First-principles data

PBE run on W2SeTe3 (space group Imm2, orthorhombic) (remark: doubtful) finished: m_e* = 0.47 m_e
PBE run on InAlN2 (space group P3m1, trigonal) finished: m_e* = 0.15 m_e
r2SCAN run on In2AlBN4 (space group Cm), on the lattice of Ga2AlBN4 finished: m_e* = 0.33 m_e
rev-vdW-DF2 run on SrCaHf2O6 (space group Amm2, orthorhombic) finished: m_e* = 0.65 m_e
PBE run on InGaScN3 (space group I4mm, tetragonal) (remark: doubtful: the gap is so narrow that the bands may be inverted) finished: m_e* = 0.12 m_e
PBE run on Y2AlBN4 (space group Cm, monoclinic), at a pressure of 7.5 GPa finished: m_e* = 0.41 m_e
PBE run on MnGeO4 (space group Cmmm) finished: m_e* = 0.44 m_e
PBE run on Y2Sc3InN6 (space group Cm, monoclinic), -2.4% (001) biaxial strain finished: m_e* = 0.25 m_e